r²SCAN gives Ir₄VNb₂TaGe₄ (Pm, monoclinic) a shear modulus of 96 GPa and a Young's modulus of 253 GPa.

PBEsol gives HoRu3B2 (P6/mmm) a resistivity at 300 K of 35 μΩ cm.

AMSET without the carriers' screening of phonons (r2SCAN's bands fitted to HSE06's, with spin-orbit coupling) predicts that RhGeTe (Pbca, orthorhombic) has a mobility of electrons at 600 K by AMSET of 90 cm²/(V s), a peak power factor with electrons at 600 K by AMSET of 20.9 μW/(cm K²), a Seebeck coefficient with 10¹⁹ electrons per cm³ at 600 K by AMSET of -313 μV/K, a peak figure of merit with electrons at 600 K for an assumed lattice of 0.76, a mobility of electrons at 600 K by AMSET along the second-best axis of 79 cm²/(V s) and a rate at which polar phonons scatter electrons in the pure crystal at 600 K of 34.0 per ps.

r²SCAN gives ordered Sr₀.₅Ca₀.₅O (P4/mmm, tetragonal) a density of 4.25 g/cm³, an energy above competing phases of 54 meV/atom and a cohesive energy of 5.43 eV/atom.

r²SCAN gives dititanium monoxide (Ti₂O) (Pbcn, orthorhombic) a density of 5.13 g/cm³, an energy above competing phases of -30 meV/atom, a cohesive energy of 6.06 eV/atom and a states at Fermi level of 0.33 per eV per atom. Experimentally, Ti2O (hexagonal, P-3m1) has a density of 5 g/cm³ (X-ray density).

r²SCAN predicts that In₅Sc₃O₁₂ (R3̄, rhombohedral) has a shear modulus of 69 GPa and a Young's modulus of 183 GPa.

r²SCAN predicts that the (211) surface of CuS (F-43m) has a surface energy of 0.6 J/m2.

r²SCAN predicts that Ga₂Mg₂BaN₄ (P4/m, tetragonal) has a formation energy of -0.8 eV/atom.

r²SCAN gives BeWSiC₂ (P3m1, trigonal) a density of 8.02 g/cm³, an energy above competing phases of 406 meV/atom, a cohesive energy of 6.19 eV/atom and a states at Fermi level of 0.08 per eV per atom.

r²SCAN gives BiAlGaInSb₂ (P3m1, trigonal) a volume of 32 Å³/atom.

r2SCAN+U, with HSE06's ε∞ predicts that Na6Cu3Ti2GeO12 (Pc) has a highest vibration at Γ, with the longitudinal shift of 822 cm⁻¹ and a static birefringence of 0.4.

r2SCAN+rVV10 predicts that SnI2 (Fd-3m) (no spin) has a formation energy of -0.5 eV/atom. When SnI2 (C2/m) is measured, the formation enthalpy is -143.5 kJ/mol (298 K).